Computed values

ωB97M-V//ωB97X-D3(BJ) run on gaseous Si(NMe2)3(OiPr), name: tris(dimethylamino)(isopropoxy)silane finished: N 2p share of the orbital emptied by vertical ionization = 74 %, H 1s share of the orbital emptied by vertical ionization = 17 %, root-mean-square radius of the orbital emptied by vertical ionization = 2.2 Å
ωB97M-V//ωB97X-D3(BJ) run on gaseous CN, name: cyano radical finished: N 2p share of the orbital emptied by vertical ionization = 58 %, C 2p share of the orbital emptied by vertical ionization = 37 %, share of the orbital emptied by vertical ionization that lies outside the free atoms' occupied shells = 5 %, root-mean-square radius of the orbital emptied by vertical ionization = 1.0 Å
ωB97M-V//ωB97X-D3(BJ) run on gaseous AlH(NH2)2, name: diamidohydridoaluminium finished: N 2p share of the orbital emptied by vertical ionization = 99 %, root-mean-square radius of the orbital emptied by vertical ionization = 1.9 Å
ωB97M-V//ωB97X-D3(BJ) run on gaseous Sn(NMe2)3, name: tris(dimethylamido)tin finished: N 2p share of the orbital emptied by vertical ionization = 45 %, Sn 5p share of the orbital emptied by vertical ionization = 22 %, Sn 5s share of the orbital emptied by vertical ionization = 17 %, H 1s share of the orbital emptied by vertical ionization = 8 %, root-mean-square radius of the orbital emptied by vertical ionization = 2.3 Å
ωB97M-V//ωB97X-D3(BJ) run on gaseous nHexNH2, name: hexylamine finished: N 2p share of the orbital emptied by vertical ionization = 73 %, H 1s share of the orbital emptied by vertical ionization = 13 %, C 2p share of the orbital emptied by vertical ionization = 7 %, N 2s share of the orbital emptied by vertical ionization = 6 %, root-mean-square radius of the orbital emptied by vertical ionization = 1.4 Å
ωB97M-V//ωB97X-D3(BJ) run on gaseous Ti(NCO)4, name: tetrakis(isocyanato)titanium finished: N 2p share of the orbital emptied by vertical ionization = 63 %, O 2p share of the orbital emptied by vertical ionization = 32 %, root-mean-square radius of the orbital emptied by vertical ionization = 2.9 Å
ωB97M-V//ωB97X-D3(BJ) run on gaseous ZrCl(NH2)3, name: triamidochlorozirconium finished: N 2p share of the orbital emptied by vertical ionization = 89 %, Zr 4d share of the orbital emptied by vertical ionization = 6 %, root-mean-square radius of the orbital emptied by vertical ionization = 1.8 Å
ωB97M-V//ωB97X-D3(BJ) run on gaseous HNEt2, name: diethylamine finished: N 2p share of the orbital emptied by vertical ionization = 70 %, H 1s share of the orbital emptied by vertical ionization = 19 %, C 2p share of the orbital emptied by vertical ionization = 5 %, N 2s share of the orbital emptied by vertical ionization = 5 %, root-mean-square radius of the orbital emptied by vertical ionization = 1.4 Å
ωB97M-V//ωB97X-D3(BJ) run on gaseous PH2(NEtMe), name: (ethylmethylamino)phosphine finished: N 2p share of the orbital emptied by vertical ionization = 66 %, H 1s share of the orbital emptied by vertical ionization = 20 %, C 2p share of the orbital emptied by vertical ionization = 8 %, root-mean-square radius of the orbital emptied by vertical ionization = 1.6 Å
ωB97M-V//ωB97X-D3(BJ) run on gaseous SnMe3(NSi2H6), name: (disilylamido)trimethyltin finished: N 2p share of the orbital emptied by vertical ionization = 63 %, H 1s share of the orbital emptied by vertical ionization = 22 %, C 2p share of the orbital emptied by vertical ionization = 11 %, root-mean-square radius of the orbital emptied by vertical ionization = 2.0 Å
ωB97M-V//ωB97X-D3(BJ) run on gaseous TiH(NHMe)3, name: hydridotris(methylamido)titanium finished: N 2p share of the orbital emptied by vertical ionization = 73 %, Ti 3d share of the orbital emptied by vertical ionization = 12 %, H 1s share of the orbital emptied by vertical ionization = 10 %, root-mean-square radius of the orbital emptied by vertical ionization = 1.4 Å
ωB97M-V//ωB97X-D3(BJ) run on gaseous iPr-amd, name: the neutral radical of the N,N'-diisopropylacetamidinato ligand finished: N 2p share of the orbital emptied by vertical ionization = 83 %, C 2p share of the orbital emptied by vertical ionization = 11 %, root-mean-square radius of the orbital emptied by vertical ionization = 1.9 Å
ωB97M-V//ωB97X-D3(BJ) run on gaseous AlMe2(NEt2), name: (diethylamido)dimethylaluminium finished: N 2p share of the orbital emptied by vertical ionization = 71 %, C 2p share of the orbital emptied by vertical ionization = 11 %, H 1s share of the orbital emptied by vertical ionization = 8 %, Al 3p share of the orbital emptied by vertical ionization = 6 %, root-mean-square radius of the orbital emptied by vertical ionization = 1.6 Å
ωB97M-V//ωB97X-D3(BJ) run on gaseous SnCl(NMe2), name: chloro(dimethylamido)tin finished: N 2p share of the orbital emptied by vertical ionization = 67 %, H 1s share of the orbital emptied by vertical ionization = 16 %, Sn 5p share of the orbital emptied by vertical ionization = 9 %, root-mean-square radius of the orbital emptied by vertical ionization = 1.6 Å
ωB97M-V//ωB97X-D3(BJ) run on gaseous MoCl5(NHtBu), name: (tert-butylamido)pentachloromolybdenum finished: N 2p share of the orbital emptied by vertical ionization = 41 %, Cl 3p share of the orbital emptied by vertical ionization = 39 %, Mo 4d share of the orbital emptied by vertical ionization = 9 %, C 2p share of the orbital emptied by vertical ionization = 8 %, root-mean-square radius of the orbital emptied by vertical ionization = 2.2 Å
ωB97M-V//ωB97X-D3(BJ) run on gaseous Si(NH2)(NMe2)3, name: aminotris(dimethylamino)silane finished: N 2p share of the orbital emptied by vertical ionization = 76 %, H 1s share of the orbital emptied by vertical ionization = 17 %, root-mean-square radius of the orbital emptied by vertical ionization = 2.1 Å
ωB97M-V//ωB97X-D3(BJ) run on gaseous Ga(NHMe)3, name: tris(methylamido)gallium finished: N 2p share of the orbital emptied by vertical ionization = 86 %, H 1s share of the orbital emptied by vertical ionization = 11 %, root-mean-square radius of the orbital emptied by vertical ionization = 2.1 Å
ωB97M-V//ωB97X-D3(BJ) run on gaseous APTES, name: (3-aminopropyl)triethoxysilane finished: N 2p share of the orbital emptied by vertical ionization = 71 %, C 2p share of the orbital emptied by vertical ionization = 15 %, H 1s share of the orbital emptied by vertical ionization = 5 %, N 2s share of the orbital emptied by vertical ionization = 4 %, root-mean-square radius of the orbital emptied by vertical ionization = 1.5 Å
ωB97M-V//ωB97X-D3(BJ) run on gaseous Si(NMe2)(OMe)3, name: (dimethylamino)trimethoxysilane finished: N 2p share of the orbital emptied by vertical ionization = 68 %, H 1s share of the orbital emptied by vertical ionization = 18 %, O 2p share of the orbital emptied by vertical ionization = 6 %, root-mean-square radius of the orbital emptied by vertical ionization = 1.6 Å
ωB97M-V//ωB97X-D3(BJ) run on gaseous TaCl4(NMe2), name: tetrachloro(dimethylamido)tantalum finished: N 2p share of the orbital emptied by vertical ionization = 53 %, Cl 3p share of the orbital emptied by vertical ionization = 21 %, H 1s share of the orbital emptied by vertical ionization = 13 %, Ta 5d share of the orbital emptied by vertical ionization = 7 %, C 2p share of the orbital emptied by vertical ionization = 5 %, root-mean-square radius of the orbital emptied by vertical ionization = 2.0 Å
ωB97M-V//ωB97X-D3(BJ) run on gaseous MoO2Cl(NMe2), name: chloro(dimethylamido)dioxomolybdenum finished: N 2p share of the orbital emptied by vertical ionization = 56 %, H 1s share of the orbital emptied by vertical ionization = 14 %, O 2p share of the orbital emptied by vertical ionization = 11 %, Cl 3p share of the orbital emptied by vertical ionization = 7 %, Mo 4d share of the orbital emptied by vertical ionization = 6 %, C 2p share of the orbital emptied by vertical ionization = 4 %
ωB97M-V//ωB97X-D3(BJ) run on gaseous AlCl2(Me-amd), name: dichloro(N,N'-dimethylacetamidinato)aluminium finished: N 2p share of the orbital emptied by vertical ionization = 85 %, H 1s share of the orbital emptied by vertical ionization = 10 %, root-mean-square radius of the orbital emptied by vertical ionization = 1.8 Å
ωB97M-V//ωB97X-D3(BJ) run on gaseous HfCl3(NEt2), name: trichloro(diethylamido)hafnium finished: N 2p share of the orbital emptied by vertical ionization = 63 %, C 2p share of the orbital emptied by vertical ionization = 10 %, H 1s share of the orbital emptied by vertical ionization = 9 %, Hf 5d share of the orbital emptied by vertical ionization = 9 %, Cl 3p share of the orbital emptied by vertical ionization = 6 %, root-mean-square radius of the orbital emptied by vertical ionization = 1.7 Å
ωB97M-V//ωB97X-D3(BJ) run on gaseous GeCl(NMe2)2, name: chlorobis(dimethylamido)germanium (remark: spin-contaminated) finished: N 2p share of the orbital emptied by vertical ionization = 48 %, Ge 4p share of the orbital emptied by vertical ionization = 18 %, Ge 4s share of the orbital emptied by vertical ionization = 12 %, H 1s share of the orbital emptied by vertical ionization = 10 %, Cl 3p share of the orbital emptied by vertical ionization = 6 %, root-mean-square radius of the orbital emptied by vertical ionization = 2.0 Å
ωB97M-V//ωB97X-D3(BJ) run on gaseous SiCl2(NH2)2, name: diaminodichlorosilane finished: N 2p share of the orbital emptied by vertical ionization = 71 %, Cl 3p share of the orbital emptied by vertical ionization = 26 %, root-mean-square radius of the orbital emptied by vertical ionization = 2.0 Å
ωB97M-V//ωB97X-D3(BJ) run on gaseous GeH3(NEtMe), name: (ethylmethylamino)germane finished: N 2p share of the orbital emptied by vertical ionization = 70 %, H 1s share of the orbital emptied by vertical ionization = 21 %, C 2p share of the orbital emptied by vertical ionization = 5 %, root-mean-square radius of the orbital emptied by vertical ionization = 1.6 Å
ωB97M-V//ωB97X-D3(BJ) run on gaseous ZrCl3(NH2), name: amidotrichlorozirconium finished: N 2p share of the orbital emptied by vertical ionization = 77 %, Cl 3p share of the orbital emptied by vertical ionization = 16 %, Zr 4d share of the orbital emptied by vertical ionization = 6 %, root-mean-square radius of the orbital emptied by vertical ionization = 1.7 Å
ωB97M-V//ωB97X-D3(BJ) run on gaseous TiF4(NH3), name: amminetetrafluorotitanium finished: N 2p share of the orbital emptied by vertical ionization = 55 %, F 2p share of the orbital emptied by vertical ionization = 36 %, N 2s share of the orbital emptied by vertical ionization = 5 %, root-mean-square radius of the orbital emptied by vertical ionization = 1.8 Å
ωB97M-V//ωB97X-D3(BJ) run on gaseous N(OH), name: hydroxonitrogen finished: N 2p share of the orbital emptied by vertical ionization = 66 %, O 2p share of the orbital emptied by vertical ionization = 34 %, root-mean-square radius of the orbital emptied by vertical ionization = 1.1 Å
ωB97M-V//ωB97X-D3(BJ) run on gaseous SH(NEt2), name: (diethylamido)hydridosulfur finished: N 2p share of the orbital emptied by vertical ionization = 66 %, H 1s share of the orbital emptied by vertical ionization = 21 %, C 2p share of the orbital emptied by vertical ionization = 6 %, root-mean-square radius of the orbital emptied by vertical ionization = 1.6 Å
ωB97M-V//ωB97X-D3(BJ) run on gaseous N2H, name: diazenyl radical finished: N 2p share of the orbital emptied by vertical ionization = 82 %, H 1s share of the orbital emptied by vertical ionization = 10 %, N 2s share of the orbital emptied by vertical ionization = 6 %, root-mean-square radius of the orbital emptied by vertical ionization = 1.2 Å
ωB97M-V//ωB97X-D3(BJ) run on gaseous Cu(nacnac)(PH3), name: (N,N'-dimethyl-2,4-pentanediiminato)(phosphine)copper finished: N 2p share of the orbital emptied by vertical ionization = 46 %, C 2p share of the orbital emptied by vertical ionization = 43 %, H 1s share of the orbital emptied by vertical ionization = 6 %, root-mean-square radius of the orbital emptied by vertical ionization = 2.0 Å